With HSE06 hybrid DFT, we obtain for the P_Si-P_Si associate in beta-Si3N4 (lowest-energy structure taken separately for each charge) (remark: not checked against measurements) a relaxation volume (charge -2, Fermi level at the valence band top) of 3.9 Å³, a relaxation volume (charge -2, Fermi level at the conduction band bottom) of -0.6 Å³, a slope of the formation energy with tensile biaxial strain in the (001) plane (charge -2, Fermi level at the valence band top) of -68 meV/%, a slope of the formation energy with tensile strain under uniaxial stress along [100] (charge -2, Fermi level at the valence band top, minimum over orientations) of -48 meV/% and a slope of the formation energy with tensile strain under uniaxial stress along [100] (charge -2, Fermi level at the valence band top, maximum over orientations) of 17 meV/%.

With PBEsol (partly with r²SCAN force constants) + T-matrix and Boltzmann transport, we obtain for Cu_Al in AlAs (1×10²⁰ cm⁻³ of defects in the -2 charge state, neglecting phonon-carrier scattering) (remark: the same calculation in r2SCAN missed its lab check on dopants that give free carriers; the defect's scattering is probably a little low) a mean phonon-defect scattering rate (0.5 THz) of 0.015 ns⁻¹, a mean phonon-defect scattering rate (1 THz) of 0.35 ns⁻¹, a mean phonon-defect scattering rate (1.5 THz) of 5.3 ns⁻¹, a mean phonon-defect scattering rate (2 THz) of 90 ns⁻¹, a mean phonon-defect scattering rate (3 THz) of 53 ns⁻¹ and a mean phonon-defect scattering rate (4 THz) of 48 ns⁻¹.

Calculations on a freestanding anatase-phase (I41/amd) TiO2 nanosheet with (001) faces and 6 cation layers (2×2 cell, with 3 × (O replaced by 2 F) on each face per 57 Å² cell) with r²SCAN+rVV10 (remark: the same calculation in HSE06 missed its lab check; the k-mesh can miss a band edge) yield an ionisation energy (from the bulk band edge, mean of both faces) of 8.98 eV.

With ωB97X-D3(BJ), we obtain for gaseous LaCl3(C2H4)⁺ (doublet, cation of: trichloro(ethylene)lanthanum) a shortest La-Cl distance (center to ligand) of 2.526 Å, a longest La-Cl distance (center to ligand) of 2.740 Å, a shortest La-C distance (center to ligand) of 3.873 Å, a longest La-C distance (center to ligand) of 3.905 Å, a smallest C2H4-La-Cl angle of 40 degrees and a largest C2H4-La-Cl angle of 77 degrees.

With r²SCAN-D4//PBE0-D3(BJ), we obtain for the gas-phase reaction ZnCl(SH) → ZnCl + SH (remark: not checked against measurements) a bond dissociation enthalpy at 298 K of 342.4 kJ/mol.

Calculations on Cl in place of one Rh atom 3.7 Å below the Rh(100) surface with BEEF-vdW on rescaled rev-vdW-DF2 geometries (remark: the same calculation in rev-vdW-DF2 missed its lab check on pure metals) yield a substitution energy (Cl taken from gaseous HCl minus ½ H2, Rh returned to solid Rh) of 3.47 eV.

Calculations on a Ga atom (bonded to 4 O; 3.62 Å from the defect) at interstitial H (charge -1; as H on metal; nearest metals Zn at 1.7 Å, Zn at 1.8 Å, Zn at 1.9 Å, In at 3.3 Å and In at 3.3 Å) in a-InGaZnO (In:Ga:Zn = 5:1:3) with LAK on r²SCAN geometries (remark: such values missed their lab check; a learned potential made the glass; usually not the lowest form at this charge) yield a quadrupole coupling C_Q of ⁷¹Ga of -9.7 MHz.

Calculations on Fe_Al in B2 NiAl (#221) with DFT (PBEsol) (remark: not checked against measurements) yield a relaxation volume of -1.3 Å³, a local moment on the solute of 2.7 μB, a change in the total moment from the defect of 3.5 μB, a slope of the formation energy with tensile biaxial strain in the (001) plane of 10 meV/% and a slope of the formation energy with tensile strain under uniaxial stress along [100] of 3 meV/%.

Calculations on polar orthorhombic (space group No. 29) ZrO2 co-substituted with Y (6.25% of cation sites) and Ti (3.12% of cation sites) plus compensating O-site vacancies (1.56% of O sites) (zero external stress, one Zr29Y2TiO63 SQS supercell, one domain, index 1 for the long axis and 3 for the polar axis, pointing along P relative to fluorite) with r²SCAN+rVV10 (remark: not checked against measurements) yield a piezoelectric constant e31 of -1.54 C/m², a piezoelectric constant e32 of -1.78 C/m², a piezoelectric constant e15 of -0.18 C/m² and a piezoelectric constant e24 of 0.76 C/m².

Calculations on trifluoroacetylacetone (enol) adsorbed on Si(100)-(2×1), with one OH and one H on each dimer, and every OH on the same side of the row (not dissociated, surface concentration 0.85E14 cm-2) with HSE06-D3//r²SCAN+rVV10 (remark: not checked against measurements; at best metastable, as a reacted form is lower in r2SCAN+rVV10) yield an adsorption energy (negative if bound) of -0.64 eV.

With rev-vdW-DF2, we obtain for the reaction IrO* → Ir* + O* on Ir(211) (remark: this method puts whole depositions too far uphill) a reaction energy (each species adsorbed separately) of 0.11 eV.

With r²SCAN ΔSCF on r²SCAN+rVV10 geometries, we obtain for a surface Ta atom (bonded to 5 N, and to S of the adsorbate; 0.6 Å below the adsorbate-free surface's top heavy atom) beside reacted SF6 (split into F2S (on Ta) and 4 × F (on Ta)) on distorted, bare (100) slab of cubic TaN (surface coverage 0.65 nm⁻²) (remark: its lab check passed, but had no case like this; the thin slab distorts; the surface is metastable, as it has a lower form; the slab is probably too thin, so it may be 0.4 eV off; other products may be lower) a core-level Ta 4f7/2 binding-energy shift (relative to the substrate's own line) of -0.34 eV, an initial-state part of the Ta 4f7/2 shift (relative to the substrate's own line) of -0.46 eV and a final-state (screening) part of the Ta 4f7/2 shift (relative to the substrate's own line) of 0.12 eV.

With ωB97M-V//PBE0-D3(BJ) in PySCF, we obtain for the gas-phase reaction SeH(tBu) → SeH + tBu a bond dissociation enthalpy at 298 K of 249.2 kJ/mol.

Calculations on tris(acetylacetonato)ruthenium adsorbed on a full inhibitor layer of acetic acid (bound by AcOH + OH* → C2H3O2* + H2O; 3.4 per nm²) on amorphous SiO2 with 4.1 OH per 100 Å² of surface (1.45 nm² surface unit cell) with r²SCAN+rVV10 (remark: crowded by its periodic images; one patch of a glass that a learned potential made; the slab has a lower form) yield a shortest distance from the molecule's O to an inhibitor's H of 2.11 Å, a height of the precursor's Ru above the undisturbed layer's top heavy atom of 0.4 Å and a net Bader charge of the adsorbed molecule of 0.04 e.

Calculations on interstitial H in Mo2C (Pbcn) (most stable site, H next to 6 Mo and 2 C, H taken from H2 gas) with r2SCAN meta-GGA (remark: not checked against measurements) yield a solution energy (without zero-point energy) of 0.20 eV and a solution energy (with zero-point energy) of 0.20 eV.

Calculations on a 3-atom Ru cluster on the bare RuO2(110) surface (no chemical reaction with the support) with RPBE (remark: the same calculation in r2SCAN+rVV10 missed its lab check; rests on an intact structure that is metastable against reacting with the surface; the slab's magnetism may be an artefact; the heaped form may be barely stable, or a saddle) yield an energy of the heaped or upright form less the flat-lying form of 0.68 eV.

Calculations on a (001)-oriented ferroelectric KNbO3 film (P4mm) sandwiched between short-circuited TiC(001) electrodes (16 cation planes thick, ending in NbO2 below and KO above, rock-salt TiC strained to fit the film, abrupt single-domain model, polarized away from the top interface, at the interface that the polarization points away from) with r²SCAN+rVV10 (remark: not checked against measurements; the electrode is strained by up to 8.1%) yield an areal density of contacts from the film's K to the electrode's C of 25.4 per nm², a shortest length of contacts from the film's K to the electrode's C of 3.32 Å and a mean length of contacts from the film's K to the electrode's C of 3.32 Å.

With HSE06 hybrid DFT, we obtain for O vacancy decorated with 2 H atoms near the amorphous Al2O3/amorphous In3GaZn2O8 interface (0.4 angstroms inside the In3GaZn2O8 (amorphous) from interface 1) (remark: one site in one model; not checked against measurements) a binding energy (positive if bound) relative to 2 free H atoms (charge 0 before and after) of 5.27 eV.

Calculations on a single gas-phase pair of neutral Xe and Hg atoms (spin-polarized (unrestricted), lowest state found) with scalar-relativistic r²SCAN yield a net number of unpaired spins (1.5 Å apart) of 0.00, a net number of unpaired spins (1.6 Å apart) of 0.00, a net number of unpaired spins (1.8 Å apart) of 0.00, a net number of unpaired spins (2 Å apart) of 0.00, a net number of unpaired spins (2.2 Å apart) of 0.00 and a net number of unpaired spins (2.4 Å apart) of 0.00.

Calculations on an O atom (bonded to 2 Hf at 1.89 to 2.03 Å with an angle of 113°; 4.5 Å from the defect's centre; 0.3 Å into the monoclinic HfO2 from the interface) at an O vacancy with added 2 H (charge 0; 0.3 Å into the amorphous SiO2 from the interface) in a stack of monoclinic HfO2(001) slab supported on non-crystalline SiO2 with PBEsol ΔSCF on HSE06 geometries (remark: atoms' shifts narrowly missed their lab check; one small model of the interface; atoms move off their sites) yield a core-level O 1s binding-energy shift (relative to the same atom without the defect) of 0.09 eV, an initial-state part of the O 1s shift (relative to the same atom without the defect) of 0.11 eV and a final-state (screening) part of the O 1s shift (relative to the same atom without the defect) of -0.02 eV.

With r²SCAN-D4//ωB97X-D3(BJ), we obtain for the gas-phase dissociative ionization e⁻ + BMe(OtBu) → B(OtBu)⁺ (as loosely held pieces) + CH3 + 2 e⁻ (remark: not checked against measurements) a thermochemical threshold energy at 0 K of 10.29 eV.

With DD-RSH-CAM, we obtain for Zr_Sr in tausonite (SrTiO3) an emission width at 300 K (hole capture at charge +1) of 0.74 eV.

Calculations on the 12 O atoms (those within 4 Å of the defect) at an O vacancy holding one H (charge +1; as H on metal; the missing O was bonded to 2 Ga and 1 Zn; nearest metals Ga at 1.8 Å, Ga at 1.9 Å, Zn at 2.6 Å, Zn at 3.0 Å and Zn at 3.2 Å) in low-density amorphous InGaZnO4 (5.24 g/cm³) with r2SCAN meta-GGA (remark: not checked against measurements; a learned potential made the glass; without the cell's charged background, about 0.2 eV higher per unit of positive charge) yield a mean initial-state O 1s binding-energy shift (relative to the same atoms without the defect) of 0.14 eV.

With LAK ΔSCF on r²SCAN geometries, we obtain for a Ga atom (neighbours O at 1.84, 1.93, 2.10, 2.15 and 2.26 Å; H at 1.68 Å; nearest metal Ga at 2.93 Å; 1.68 Å from the defect) at interstitial H (charge -1; as H on metal; nearest metals Ga at 1.7 Å, Ga at 2.0 Å, Ga at 2.2 Å, Ga at 2.7 Å and Ga at 2.9 Å) in amorphous ternary oxide containing gallium and zinc in a mole ratio of 5 to 1 (remark: not checked against measurements; a learned potential made the glass; usually not the lowest form at this charge; without the cell's charged background, about 0.2 eV higher per unit of positive charge) a core-level Ga 2p binding-energy shift (relative to its element's mean in the defect-free film) of -0.34 eV.